| Formula | Case | Functional | Remark | Thermochemical threshold energy at 0 K [eV] |
|---|---|---|---|---|
| HfCl3⁻ formation by electron attachment to gas-phase HfHCl3 with loss of a neutral hydrogen atom | - | ωB97M-V//ωB97X-D3(BJ) | not checked against measurements | 1.94 |
| the gas-phase dissociative electron attachment e⁻ + iPr-fmd → (CH3)2CHNCNCH(CH3)2 + H⁻ | parent molecule: the neutral radical of the N,N'-diisopropylformamidinato ligand | PBE0-D3(BJ)//ωB97X-D3(BJ) | not checked against measurements | 0.87 |
| RuI(CO)3⁻ formation by electron attachment to gas-phase RuI2(CO)3 with loss of a neutral iodine atom | - | B2GP-PLYP-D3(BJ)//ωB97X-D3(BJ) | not checked against measurements | -1.11 |
| TiCl4⁺ + NH3 + 2e⁻ channel in electron ionization of gas-phase TiCl4(NH3) | - | B2GP-PLYP-D3(BJ)//ωB97X-D3(BJ) | not checked against measurements | 11.93 |
| the gas-phase dissociative ionization e⁻ + GaH3(NMe3) → GaH2(NMe3)⁺ + H + 2 e⁻ | - | B2GP-PLYP-D3(BJ)//ωB97X-D3(BJ) | not checked against measurements | 8.74 |
| gas-phase reaction e + TiH3(SH) → TiH2(SH) + H⁺ + 2e | - | r²SCAN-D4//ωB97X-D3(BJ) | not checked against measurements | 16.03 |
| TaCl4⁻ formation by electron attachment to gas-phase TaCl4I with loss of a neutral iodine atom | - | CCSD(T)//ωB97X-D3(BJ) | not checked against measurements; includes a large, rough spin-orbit shift; a ground state's spin is unsure | 0.29 |
| the gas-phase dissociative ionization e⁻ + AsMe2(NHMe) → AsMe(NHMe)⁺ + CH3 + 2 e⁻ | - | PBE0-D3(BJ)//ωB97X-D3(BJ) | not checked against measurements | 9.12 |
| Br-atom loss on electron ionization of gaseous CrO2Br2 (products: CrO2Br⁺ + Br + 2 e⁻) | - | B2GP-PLYP-D3(BJ)//ωB97X-D3(BJ) | not checked against measurements; a ground state's spin is unsure | 12.71 |
| gas-phase dissociative electron attachment e⁻ + TiCl2(NMe2)2 → TiCl(NMe2)2 + Cl⁻ | - | PBE0-D3(BJ)//ωB97X-D3(BJ) | not checked against measurements | 0.95 |
| PtH⁻ formation by electron attachment to gas-phase PtH2 with loss of a neutral hydrogen atom | - | PBE0-D3(BJ)//ωB97X-D3(BJ) | not checked against measurements | 1.63 |
| gas-phase dissociative ionization e⁻ + SnCl4(NHMe2) → SnCl3(NHMe2) + Cl⁺ + 2 e⁻ | - | B2GP-PLYP-D3(BJ)//ωB97X-D3(BJ) | not checked against measurements | 16.20 |
| gas-phase dissociative electron attachment e⁻ + In(OMe) → In⁻ + OCH3 | - | ωB97M-V//ωB97X-D3(BJ) | not checked against measurements; an atom's spin-orbit lowering may be too small | 3.11 |
| gas-phase dissociative ionization e⁻ + ZnCl(OMe) → ZnCl + OCH3⁺ (rearranged) + 2 e⁻ | - | B2GP-PLYP-D3(BJ)//ωB97X-D3(BJ) | not checked against measurements | 10.66 |
| gas-phase dissociative electron attachment e⁻ + MoO2Cl(OMe) → MoO2Cl + OCH3⁻ | - | ωB97M-V//ωB97X-D3(BJ) | not checked against measurements | 2.58 |
| RuF4⁻ formation by electron attachment to gas-phase RuF5 with loss of a neutral fluorine atom | - | PBE0-D3(BJ)//ωB97X-D3(BJ) | not checked against measurements | -1.70 |
| gas-phase dissociative ionization e⁻ + ZnMe(dmae) → ZnMe⁺ + dmae + 2 e⁻ | dmae: 2-dimethylaminoethoxo | B2GP-PLYP-D3(BJ)//ωB97X-D3(BJ) | not checked against measurements | 11.56 |
| Cl-atom loss on electron ionization of gaseous CoFCl2 (products: CoFCl⁺ + Cl + 2 e⁻) | - | B2GP-PLYP-D3(BJ)//ωB97X-D3(BJ) | not checked against measurements | 12.61 |
| electron-induced heterolytic cleavage OsO2Cl2 → OsO2Cl⁺ + Cl⁻ in the gas phase | - | CCSD(T)//ωB97X-D3(BJ) | not checked against measurements; some of this molecule's thresholds have a large triples correction | 8.72 |
| gas-phase ion-pair formation e⁻ + PCl2(NEt2) → PCl2⁻ + NEt2⁺ (rearranged) + e⁻ | - | r²SCAN-D4//ωB97X-D3(BJ) | not checked against measurements | 6.60 |
| OAc⁻ + In DEA channel of gaseous In(OAc) | - | PBE0-D3(BJ)//ωB97X-D3(BJ) | not checked against measurements | 1.15 |
| gas-phase dissociative ionization e⁻ + Ti(NMe2)2(OH)2 → Ti(NMe2)2(OH) + OH⁺ + 2 e⁻ | - | PBE0-D3(BJ)//ωB97X-D3(BJ) | not checked against measurements | 17.62 |
| gas-phase dissociative ionization e⁻ + Mg(NH2)(OiPr) → Mg(OiPr)⁺ (rearranged) + NH2 + 2 e⁻ | - | PBE0-D3(BJ)//ωB97X-D3(BJ) | not checked against measurements | 10.50 |
| gas-phase dissociative ionization e⁻ + GaBr3(thf) → GaBr2(thf) + Br⁺ + 2 e⁻ | thf: tetrahydrofuran | ωB97M-V//ωB97X-D3(BJ) | not checked against measurements | 15.47 |